Computed values

- *SiH3F → *SiH2F + *H over Mo(110): r2SCAN+rVV10//rev-vdW-DF2 (remark: the same calculation in rev-vdW-DF2 missed its lab check; it probably has a faster way to split) transition-state energy relative to the adsorbed reactant 0.01 eV, transition-state energy relative to the gas-phase reactant -2.83 eV
- the reaction CH3NH* → CH2NH* + H* on Al-terminated Al3Ti(110): r2SCAN+rVV10//rev-vdW-DF2 (remark: the same calculation in rev-vdW-DF2 missed its lab check) transition-state energy relative to the adsorbed reactant 1.55 eV
- CH4* → CH3* + H* step on an Rh(111) surface pre-dosed with 7.9 CH3 per nm², periodic surface cell of 1.01 square nanometres: rev-vdW-DF2 (remark: this method missed its lab check on clean surfaces' barriers; the barrier may be too high, as the path starts above the reactants' lowest state; the layer rearranges into a higher form than its reference, and a lower one may exist; the search may have missed a lower arrangement of the layer) transition-state energy relative to the adsorbed reactant 1.58 eV, transition-state energy relative to the gas-phase reactant 1.46 eV, ΔEa,app (covered − clean), with gas-phase reference states 0.99 eV
- reaction Ru(PhEt)(chd)* → Ru(cyclo[CH2CHCHCHCHCH])(PhEt)* + H* on Ru(0001) precovered with 7.5 O per nm², 1.59 nm² cell, PhEt: ethylbenzene, chd: 1,3-cyclohexadiene: rev-vdW-DF2 (remark: this method missed its lab check on clean surfaces' barriers) transition-state energy relative to the adsorbed reactant 0.45 eV, ΔEa,app (covered − clean), with gas-phase reference states -0.31 eV
- the reaction CCCC* → 2 C2* on Ir(111): r2SCAN+rVV10//rev-vdW-DF2 (remark: the same calculation in rev-vdW-DF2 missed its lab check) transition-state energy relative to the adsorbed reactant 1.33 eV
- reaction Ni(Cp)* → Ni(cyclo[CCHCHCHCH])* + H* on Ni(111): RPBE//rev-vdW-DF2 (remark: the barrier may be too low, as DFT didn't follow the whole path) transition-state energy relative to the adsorbed reactant 1.38 eV
- CH2CH* → CH2C* + H* on C49 TiSi2(021) (Si-terminated, a < c < b setting): optB88-vdW//rev-vdW-DF2 (remark: the same calculation in rev-vdW-DF2 missed its lab check) transition-state energy relative to the adsorbed reactant 0.78 eV